Task: estimate the HSE06 on r2SCAN geometries result for a Ga atom (bonded to 4 O; 3.06 Å from the defect) at interstitial H (charge -1; as H on metal; nearest metals In at 1.9 Å, In at 2.1 Å, Ga at 3.1 Å, Ga at 3.1 Å and Zn at 3.4 Å) in amorphous InGaZnO4 of low density (5.24 g/cm³) (remark: such values missed their lab check; a learned potential made the glass; usually not the lowest form at this charge).
Answer: gallium-71 quadrupolar coupling C_Q 9.5 MHz

Q: What does r2SCAN+rVV10 give for the reaction [C5H8O2]H* + RuO4 → [C5H8O2]ORuO2(OH)* at a full inhibitor layer of pivalic acid (bound by tBuCOOH + OH* → C5H9O2* + H2O; 0.7 per nm²) on methylated amorphous SiO2 with 2.8 Si-CH3/nm² and 1.4 OH/nm² (model of SiOCH) (1.45 nm² surface unit cell) (remark: not checked against measurements; one patch of a glass that a learned potential made; the slab may have a lower form)?
A: The TS energy relative to separated reactants is 0.63 eV, the reaction barrier from the adsorbed state is 1.24 eV and the final-state energy with products adsorbed, relative to reactants at infinite separation is -1.35 eV.